First-principles data

| Crystal | Symmetry | Theory | Result |
|---|---|---|---|
| Ga$_5$ZnMg | P4/mmm, No. 123 | r2SCAN | interband ε2 (0.5 eV) 102; interband ε2 (0.75 eV) 80; interband ε2 (1 eV) 63; interband ε2 (1.25 eV) 44; interband ε2 (1.5 eV) 35; interband ε2 (2 eV) 29 |
| TaTi$_2$Zr$_3$N$_6$ | C2/m, No. 12 | r2SCAN | electrons per atom (filled shells, N 2p) 4.2; band centre from the Fermi level (filled shells, N 2p) -5.66 eV |
| Na$_3$MoP$_2$O$_8$ | P$\bar{3}$m1, No. 164 | HSE06 | calculated band gap 3.56 eV |
| RbKLi2S2 | P4mm | r2SCAN | energy above hull 5 meV/atom; cohesive energy 3.18 eV/atom; density 2.47 g/cm³ |